DFT results

low-density non-crystalline InGaZnO4 (mass density 5.24 g/cm³), O atom (bonded to 1 In, 1 Ga and 1 Zn at 1.81 to 2.14 Å), quenched, defect-free, sample ID 7 by DFT (r2SCAN) (remark: such values missed their lab check; a learned potential made the glass) -> ¹⁷O NMR quadrupolar coupling parameter C_Q 3.55 MHz, EFG tensor asymmetry 0.62